gaseous Rh(SiH2Cl)Cl2 was studied in ωB97X-D3(BJ), where its permanent electric dipole moment (μ) equals 1.75 D.

gaseous GeMe2 was studied in PBE0-D3(BJ) (remark: a structure keeps a stray imaginary mode), where its magnitude of the dipole moment equals 0.82 D, its energy of the highest-lying occupied molecular orbital equals -6.09 eV, its calculated frontier orbital energy gap equals 3.90 eV, its E_ZPVE equals 184.5 kJ/mol, its standard-state entropy at 298 K equals 311 J/(mol K) and its harmonic vibrational frequency of the most intense IR band equals 538 cm-1.

gaseous [GaMe2I]2 was studied in PBE0-D3(BJ), where its magnitude of the dipole moment equals 0.05 D, its energy of the highest-lying occupied molecular orbital equals -7.25 eV, its calculated frontier orbital energy gap equals 6.45 eV, its E_ZPVE equals 384.1 kJ/mol, its standard-state entropy at 298 K equals 566 J/(mol K) and its harmonic vibrational frequency of the most intense IR band equals 783 cm-1.

Within PBE0-D3(BJ), gaseous PtO is found to have a μ_D of 2.71 D, a highest occupied molecular orbital (HOMO) level of -7.30 eV, a calculated HOMO-LUMO gap (E_LUMO − E_HOMO) of 3.48 eV, a zero-point energy, E_ZPE of 5.4 kJ/mol and a S_m° (T = 298 K) of 240 J/(mol K).

Within scalar-relativistic r²SCAN, a free pair of neutral yttrium and ruthenium atoms (lowest state found, positive when the dipole vector (− to +) points toward Ru) is found to have a dipole moment at a separation of 0.3 Å of 2.18 D, a dipole moment at a separation of 0.35 Å of 3.08 D, a dipole moment at a separation of 0.4 Å of -2.27 D, a dipole moment at a separation of 0.45 Å of -0.87 D, a dipole moment at a separation of 0.5 Å of 0.58 D and a dipole moment at a separation of 0.6 Å of -2.25 D.

Within ωB97X-D3(BJ), gaseous BCl2SiHCl2 is found to have a permanent electric dipole moment (μ) of 1.08 D.

gaseous Si(OH)(OSiH3)2(SCH2CH3) was studied in ωB97X-D3(BJ), where its permanent electric dipole moment (μ) equals 1.58 D.

a free pair of neutral strontium and osmium atoms (lowest state found, positive when the dipole vector (− to +) points toward Os) was studied in scalar-relativistic r²SCAN, where its dipole moment at a separation of 0.8 Å equals 0.26 D, its dipole moment at a separation of 0.9 Å equals -0.39 D, its dipole moment at a separation of 1 Å equals -0.08 D, its dipole moment at a separation of 1.1 Å equals 0.22 D, its dipole moment at a separation of 1.2 Å equals 0.21 D and its dipole moment at a separation of 1.3 Å equals -0.07 D.

gaseous i-Si4H10 (name: isotetrasilane) was studied in ωB97M-V without VV10//ωB97X-D3(BJ), where its magnitude of the dipole moment equals 0.21 D.

Within ωB97M-V without VV10//ωB97X-D3(BJ), gaseous Ti(SiCl3)Cl3 (name: trichloro(trichlorosilyl)titanium) is found to have a magnitude of the dipole moment of 1.40 D.

gaseous Ti(cyclo[NSiH2NHSiH2])(N(CH3)2)3 was studied in ωB97X-D3(BJ), where its permanent electric dipole moment (μ) equals 1.00 D.

Within PBE0-D3(BJ), gaseous Ca(EtCp)2 is found to have a magnitude of the dipole moment of 1.73 D, an energy of the highest-lying occupied molecular orbital of -6.01 eV, a calculated frontier orbital energy gap of 5.56 eV, an E_ZPVE of 731.5 kJ/mol, a standard-state entropy at 298 K of 529 J/(mol K) and a harmonic vibrational frequency of the most intense IR band of 771 cm-1.